First-principles data

Hf at the coincidence interface of Mo(110) with Al-terminated α-Al2O3(0001), most stable site, one solute atom per 0.77 nm², matched at 11:4 surface cells, rotated by 7.1°, Al2O3 strained by 2.4% and -3.9%; DFT-r2SCAN (remark: an idealized interface, with no sites tried inside the Al2O3); shortest Hf-O distance from the solute 1.96 Å; Bader charge of the Hf solute 2.05 e; atomic volume of the Hf solute (Voronoi) 14.0 Å³
amorphous In-Ga-Zn oxide (In:Ga:Zn = 2:1:2), Zn atom (bonded to 4 O; 3.57 Å from the defect) at interstitial H (charge -1; as H on metal; nearest metals Zn at 1.7 Å, Zn at 1.7 Å, In at 3.2 Å, In at 3.2 Å and Zn at 3.5 Å); HSE06 on r2SCAN geometries (remark: such values missed their lab check; a learned potential made the glass; usually not the lowest form at this charge); ⁶⁷Zn quadrupolar coupling constant C_Q 22.5 MHz
non-crystalline WO3, reaction W-O + HF → W-F + H-O of one molecule with one W-O bond, single typical site: bond length 1.93 Å, W under attack with 6 O neighbors, departing O with 2 W neighbors and a bond angle of 109°; r2SCAN on r2SCAN+rVV10 geometries (remark: the same calculation in r2SCAN+rVV10 missed its lab check on reaction energies; a learned potential made the glass; its cells are open ones, with large voids; the search is unsure in glasses with a metal; the attacked bond doesn't fully break); ΔE_rxn (vs. free molecule + empty glass, negative = favourable) -0.20 eV
amorphous ternary oxide containing gallium and zinc in a mole ratio of 2 to 1, Ga atom (bonded to 4 O; 2.60 Å from the defect) at an O vacancy holding one H (charge -1; as H on metal; the missing O was bonded to 3 Ga; nearest metals Ga at 1.5 Å, Ga at 1.7 Å, Ga at 2.1 Å, Zn at 3.6 Å and Ga at 3.6 Å); LAK on r2SCAN geometries (remark: such values missed their lab check; a learned potential made the glass; metals trap two of the electrons); ⁷¹Ga quadrupolar coupling constant C_Q 14.3 MHz
the reaction SiH3CH3* → SiH2CH3* + H* on Si-terminated PtSi(011) (axes b < a < c) precovered with 15.8 Si per nm², 1.58 nm² cell; RPBE//rev-vdW-DF2 (remark: the surface itself rearranges; the search may have missed a lower arrangement of the layer); apparent activation barrier, referenced to the gas-phase reactant 1.04 eV
O vacancy decorated with 2 H atoms near the amorphous HfO2/amorphous SiO2 interface, 2.0 Å into the a-HfO2 from interface 1; DFT-r2SCAN (remark: one site in one model; the defect moves or rebonds away from this site; a lower structure may be missing; not checked against measurements); −ΔE for the capture of 2 free H atoms, with q = +2 before and after capture 4.76 eV; binding energy of 2 H relative to free atoms (positive = bound), with the Fermi level at midgap of amorphous HfO2 4.76 eV
gas-phase reaction MoH2Cp2 + SiF(OH)(OSiH3)2 → MoH(OSiF(OSiH3)2)Cp2 + H2, second reactant: a molecular model of a silanol beside a fluoride; surface modeled: silica; transition-state theory with Eckart tunneling on ωB97M-V//ωB97X-D3(BJ) (remark: not checked against measurements); log10 of the high-pressure-limit rate constant (cm³ molecule⁻¹ s⁻¹) at 100 °C -36.4; log10 of the high-pressure-limit rate constant (cm³ molecule⁻¹ s⁻¹) at 200 °C -32.1; log10 of the high-pressure-limit rate constant (cm³ molecule⁻¹ s⁻¹) at 300 °C -29.3; log10 of the high-pressure-limit rate constant (cm³ molecule⁻¹ s⁻¹) at 400 °C -27.3
α-cristobalite SiO2(101) surface with 4.9 single silanol groups/nm², reaction O-Si(SiCl3)Cl2* + OH → O-Si(SiCl3)Cl(OH)* + Cl (ligand's substitution by a radical; following O-H* + Si2Cl6 → O-Si(SiCl3)Cl2* + HCl; the grafted Si is bonded to one O of the surface; SiCl3 = trichlorosilyl), lateral cell size 1.63 nm²; r2SCAN+rVV10; post-reaction HOMO level of the slab relative to E_vac (any gaseous by-product removed) -7.50 eV; E_LUMO − E_vac of the slab after reaction, with any gaseous byproduct removed -1.44 eV; reaction-induced change in the cell's outward surface dipole, with any gaseous byproduct removed, relative to the surface before the step 0.25 e Å
tellurobismuthite (bismuth telluride), substitutional B impurity at the Te site, 6c site, 3 Bi and 2 Te neighbors at an average distance of 3.36 Å; DFT-HSE06; shortest B–Te bond length, q = +5 2.16 Å; displacement of B from the lattice site in charge state +5 4.19 Å
atomic boron adsorbed on the scandium-terminated (010) surface of ScSi, c < a < b setting, B coverage 1.7 nm⁻², lowest-energy site; BEEF-vdW on rescaled rev-vdW-DF2 geometries (remark: the same calculation in rev-vdW-DF2 missed its lab check on pure metals); ΔE_B = E(B*) + (3/2) E(H2, gas) − E(*) − E(BH3, gas) 0.76 eV
the reactant complex of the gas-phase protolysis MoCl4 + PH3 → Mo(PH2)Cl3 + HCl, triplet; ωB97X-D3(BJ); Mo-Cl bond length (bond that breaks during the reaction) 2.26 Å; Mayer bond order of the Mo–Cl bond broken in the reaction 1.04; H-P bond length (bond that breaks during the reaction) 1.41 Å; Mayer bond order of the H–P bond broken in the reaction 0.95; Mo–P distance (bond formed in the reaction) 2.53 Å; Mayer bond order for the molybdenum–phosphorus bond established in the course of the reaction 0.62
θ-aluminum oxide, In_i migration, path: the lowest for long-range travel along one line, charge +1; DFT-r2SCAN (remark: a rival form or path lies close; not checked against measurements); lowest eigenvalue of the saddle-point elastic dipole tensor relative to the orientation-averaged ground state (positive for lattice expansion) -29.5 eV; intermediate principal component of the activation elastic dipole, saddle point minus orientation-averaged ground state (positive if it expands the crystal) -5.7 eV; maximum eigenvalue of the elastic dipole difference P_saddle − ⟨Pgs⟩, with ⟨ ⟩ the average over orientations (positive = expansive) 13.1 eV
wurtzite AlN (P63mc), Be on Al's site next to Ca on Al's site, charge -1, spin 1/2, about C1 symmetry, nucleus: N with 1 Be at 1.79 Å, 2 Al at 1.90 to 1.92 Å and 1 Ca at 2.21 Å, with the most spin; r2SCAN on HSE06 geometries (remark: in a test radical the isotropic part was over 25% off the all-electron value); a_iso(¹⁴N) 47.9 MHz; ¹⁴N anisotropic hyperfine constant b (A∥ = a + 2b) 34.7 MHz
N replacing O near the interface of an amorphous HfO2 layer on amorphous InGa3Zn2O8, 1.1 Å into the amorphous HfO2 from interface 1, at a site bonded to 3 Hf, Fermi level at the VBM of amorphous InGa3Zn2O8, against N2 molecules and O2 molecules; DFT-HSE06 (remark: one site in one model; not checked against measurements); ΔHf (q = 0) 5.38 eV; ΔHf (q = -1) 7.49 eV
unsupported 6-cation-layer Hf0.5Zr0.5O2 (001) slab cleaved from the monoclinic P21/c phase, Hf and Zr in alternate planes, 2×1 cell, bare, doped with 1 Ce for Hf per 53 Å² cell, dopants in the second cation layer at the face with the lower vacuum level before doping; LDA on r2SCAN+rVV10 geometries (remark: the same calculation in r2SCAN+rVV10 missed its lab check); ΔE_seg(Ce) relative to the middle of the film, < 0 if favorable -0.049 eV per Ce
oxygen-deficient ferroelectric o-phase HfO2 (Pca2_1), uncompensated, O-site vacancy fraction 3.12%, (001) film, in-plane strain +2% (biaxial), Hf32O62 cell, uniform P → −P with polar and spacer layers swapped; r2SCAN+rVV10; average anion displacement relative to the cations 0.541 Å; effective anion charge averaged over the switching path -1.92 e
one boron atom introduced into the amorphous TiN structure, in one cell, at the most stable site, with nearby atoms N 1.49, Ti 2.14, Ti 2.23, Ti 2.33, Ti 2.38, Ti 2.56, Ti 2.73 Å away, without zero-point energy; RPBE on rescaled r2SCAN geometries (remark: not checked against measurements; the glass itself settled at a site, which makes this unsure; a most stable site has a host atom moved to another place, and a lower one may have been missed; a learned potential made the glass); E_sol per atom at the most stable site, α-rhombohedral B reference 0.02 eV
(2×1) Ge(100) with one hydrogen atom chemisorbed on each atom of the surface dimers, etch step (*Ge)Ge(OH)3 + H2O(g) + NH3(g) → *GeH + Ge(OH)4(g) + NH3(g) (H2O breaking the last Ge-Ge back bond, with NH3 as the proton's relay; once the site has reacted with 2 H2O), 1.28 nm² slab model; transition-state theory on r2SCAN+rVV10 (remark: this method missed its lab check on barriers; the products lie above the transition state); log10(k/s⁻¹) for barrier crossing from the adsorbed state at 25 °C -0.4; log10(k/s⁻¹) for barrier crossing from the adsorbed state at 250 °C 5.7; log10(k/s⁻¹) for barrier crossing from the adsorbed state at 600 °C 9.1
3-atom Zn cluster on the Ti(0001) surface, lowest-energy structure found, unreacted with the surface; r2SCAN+rVV10 (remark: this method missed its lab check; the slab's magnetism may be an artefact); binding energy per atom relative to isolated adatoms (positive = bound) 0.16 eV; energy to remove one atom from the cluster as an isolated adatom 0.29 eV; energy per atom relative to the bulk metal -0.18 eV; binding energy per atom relative to free atoms (positive = bound) 1.87 eV
Si0.5Ge0.5(100)(2×1) surface with one hydrogen atom bonded to each end of every dimer, Ga atom (in C2H6Ga; bonded to 2 C, and to Si of the surface) of the adsorbed product of the step Si-H* + GaMe3 → Si-GaMe2* + CH4, areal coverage of 0.82 per square nanometer; HSE06 ΔSCF on r2SCAN+rVV10 geometries (remark: not checked against measurements; one random arrangement of the alloy; the product may have lower forms); Ga 2p3/2 core-level shift (CLS) from gallium coordinated to 3 C in an isolated GaMe3 molecule -1.40 eV
(CH3)3CNH2(ads) → CH3C(CH2)(CH3)NH2(ads) + H(ads) on chd-precovered (1.9 nm⁻²) Ru(0001), 1.59 nm² cell, chd: 1,3-cyclohexadiene; harmonic transition-state theory on RPBE//rev-vdW-DF2 (remark: may be too fast, as any rise to the separated fragments isn't counted; the reactant is unbound in this method, so this means little); log10 of the forward rate constant in s⁻¹ at 200 °C 2.6; log10 of the forward rate constant in s⁻¹ at 300 °C 4.2; log10 of the forward rate constant in s⁻¹ at 400 °C 5.4
amorphous In-Ga-Zn oxide (In:Ga:Zn = 1:4:1), Zn atom (bonded to 5 O; 3.24 Å from the defect) at interstitial H (charge -1; as a hydroxyl; nearest metals Ga at 2.4 Å, Zn at 2.5 Å, Ga at 2.8 Å, In at 2.8 Å and Zn at 3.0 Å); LAK on r2SCAN geometries (remark: such values missed their lab check; a learned potential made the glass; metals trap two of the electrons, and in HSE06 such forms are almost never as stable as charge +1); ⁶⁷Zn quadrupolar coupling constant C_Q 28.4 MHz
the aqueous cleavage of the Ge-Si bond of GeH2(OH)-SiH3 (a cluster model of SiGe) by water (helped by NH3), 3 further explicit waters, etchant at 1 mol/L, direct path with no adduct; ωB97M-V/C-PCM//B3LYP-D4 (remark: this method missed its lab check; ωB97M-V's barriers for Ge and SiGe are far above those from measured etch rates); largest free energy barrier at 25 °C measured from the reactants or any preceding minimum 127.2 kJ mol⁻¹; per-bond log10 TST rate (rate in s⁻¹) for 1 M etchant at T = 25 °C -9.5
F/NH-terminated β-Si3N4(0001) (6.0 F/nm², 6.0 NH/nm²), etch step (*N)SiF3 + COF2(g) → *N(COF) + SiF4(g) (COF2 breaking the last Si-N back bond; once the site has reacted with 2 HF), 1.50 nm² slab model; transition-state theory on HSE06-D3(BJ)//r2SCAN+rVV10 with a CCSD(T) cluster correction (remark: r2SCAN+rVV10 missed its lab check on barriers); log₁₀ of the barrier-crossing rate (s⁻¹ per free site) from the gas phase at 25 °C and 1 Torr -43.7; log₁₀ of the barrier-crossing rate (s⁻¹ per free site) from the gas phase at 250 °C and 1 Torr -24.9; log₁₀ of the barrier-crossing rate (s⁻¹ per free site) from the gas phase at 600 °C and 1 Torr -14.6; log10(k/s⁻¹) for barrier crossing from the adsorbed state at 25 °C -37.8; log10(k/s⁻¹) for barrier crossing from the adsorbed state at 250 °C -17.1; log10(k/s⁻¹) for barrier crossing from the adsorbed state at 600 °C -6.0